First-principles data

chromium titanium oxide CrTiO4 [No. 65] by r²SCAN+U -> crystal density 4.51 g/cm3, signed distance to the hull of all other phases (positive above) 52 meV atom⁻¹, D(E_F) 0.09 per eV per atom
Ni(SH)Br [Pmn21] by r²SCAN+rVV10 -> largest site-resolved magnetic moment 1.41 μB, magnetisation μ_0M 0.00 T, FM stabilisation energy against the most favourable competing order -114 meV per magnetic atom
cesium beryllium germanide Cs6BeGe8 [No. 42] by HSE06 hybrid DFT -> magnetization M 0.00 μB per atom
manganese aluminum oxide MnAlO3 [No. 62] by r2SCAN meta-GGA -> crystal density 4.44 g/cm3, signed distance to the hull of all other phases (positive above) 48 meV atom⁻¹, E_coh per atom 5.71 eV/atom
IrAsS3 [No. 10] by r²SCAN+rVV10 -> magnetization M 0.00 μB per atom
ZnCoFe2V2O10 [No. 31] by r2SCAN meta-GGA -> cell volume per atom 12.6 Å^3/atom
cobalt rhodium oxide CoRh3O6 [No. 166] by r²SCAN+U (remark: the magnetic order is undecided) -> largest site-resolved magnetic moment 2.53 μB, magnetisation μ_0M 0.37 T, abs((N_↑ − N_↓)/(N_↑ + N_↓)) at E_F 17 %, FM stabilisation energy against the most favourable competing order 0.0 meV per magnetic atom
Ga2TeSe2 [No. 9] by r²SCAN+rVV10 -> bulk modulus B_0 38 GPa
lithium beryllium phosphide LiBe4P3 [No. 63], (021) surface by r2SCAN meta-GGA -> surface energy γ 0.57 J/m2
intermetallic Ti2CrSn4 [No. 2] by r2SCAN meta-GGA -> largest site-resolved magnetic moment 3.42 μB, magnetisation μ_0M 0.00 T, abs((N_↑ − N_↓)/(N_↑ + N_↓)) at E_F 0.00 %, FM stabilisation energy against the most favourable competing order -204 meV per magnetic atom
cesium nickel oxide CsNiO2 [No. 15] by r2SCAN meta-GGA -> largest site-resolved magnetic moment 1.60 μB, magnetisation μ_0M 0.00 T
Ge3Se7 [No. 5] by r²SCAN+rVV10 -> cell volume per atom 27.5 Å^3/atom
nickel tin telluride NiSn2Te3 [No. 194] by r²SCAN+rVV10 -> formation energy per atom -0.23 eV/atom
GeSb2Se7 [No. 166] by r²SCAN+rVV10 (remark: the magnetic order is undecided) -> magnetization M 0.00 μB per atom
scandium tantalum nitride ScTa3N6 [No. 206] by r²SCAN+rVV10 -> cell volume per atom 11.7 Å^3/atom
molybdenum gallium silicide MoGa2Si [No. 63] by r2SCAN meta-GGA -> formation energy per atom -0.11 eV/atom
cobalt palladium telluride CoPd2Te2 [No. 5], double counting: fixed, bands: r2scan, kelvin: 600 by r²SCAN+DMFT at 600 K with a fixed double counting, paramagnetic -> E_g (DMFT, paramagnetic) 0.0 eV, DMFT mass enhancement 1.39, Sommerfeld coefficient γ per formula unit from DMFT 11.5 mJ/(mol K²), largest persistent on-site moment along one axis in the paramagnetic DMFT solution 0.39 μB, largest instantaneous local magnetic moment along one axis from DMFT 1.47 μB
platinum tin oxide PtSnO4 [No. 26] by r2SCAN meta-GGA -> formation energy per atom -1.18 eV/atom
barium manganese oxide Ba8Mn8O21 [No. 5] by HSE06 hybrid DFT -> calculated band gap E_g 2.64 eV
strontium ruthenium oxide SrRu2O6 [No. 162], bands: r2scan by constrained RPA (on r²SCAN's bands without spin) -> constrained-RPA on-site interaction U for the frontier d manifold 3.0 eV, cRPA Hund's coupling J for the frontier d bands 0.25 eV, cRPA U/W ratio of the frontier d bands 1.29, ratio of the intersite electron-transfer energy cost to the hopping-induced orbital broadening 1.53
calcium chromium carbide CaCrC [No. 194] by r2SCAN meta-GGA -> cell volume per atom 15.4 Å^3/atom
terbium aluminum antimonide Tb6Al3Sb [No. 26], (110) surface by r2SCAN meta-GGA -> work function 3.59 eV
ReN2 [P-6m2] by r2SCAN meta-GGA -> crystal density 12.59 g/cm3, D(E_F) 0.68 per eV per atom
tantalum molybdenum oxide Ta2MoO7 [No. 8] by r²SCAN+U+rVV10 -> formation energy per atom -2.75 eV/atom
intermetallic Nb5Co3 [No. 123] by r2SCAN meta-GGA -> formation energy per atom -0.01 eV/atom
intermetallic Fe2Rh [No. 51] by r²SCAN+DMFT at 600 K with a fixed double counting, paramagnetic -> E_g (DMFT, paramagnetic) 0.0 eV, largest instantaneous local magnetic moment along one axis from DMFT 2.81 μB, largest persistent on-site moment along one axis in the paramagnetic DMFT solution 2.59 μB
PtSb2S4 [No. 130] by HSE06+D3 -> formation energy per atom -0.34 eV/atom
CuGaMoO5 [P-1] by r2SCAN meta-GGA -> crystal density 5.50 g/cm3, signed distance to the hull of all other phases (positive above) 43 meV atom⁻¹, E_coh per atom 5.07 eV/atom
Ga2Si2O7 [No. 2] by r2SCAN meta-GGA -> calculated smallest direct band-gap energy E_g,dir 4.81 eV
sodium copper scandium fluoride NaCu2ScF8 [No. 97] by r²SCAN+U -> modulus of rigidity (G) 44 GPa, Young modulus 112 GPa
CaPd5C3 [P-3] by r2SCAN meta-GGA (remark: the magnetic order is undecided) -> magnetization M 0.04 μB per atom
CaLa2Fe3C6 [Amm2], u: 7.8, j: 0.92, double counting: fixed, bands: r2scan, kelvin: 600 by r²SCAN+DMFT at 600 K with U = 7.8 eV, J = 0.92 eV and a fixed double counting, paramagnetic -> E_g (DMFT, paramagnetic) 0.0 eV, largest persistent on-site moment along one axis in the paramagnetic DMFT solution 0.93 μB, largest instantaneous local magnetic moment along one axis from DMFT 1.98 μB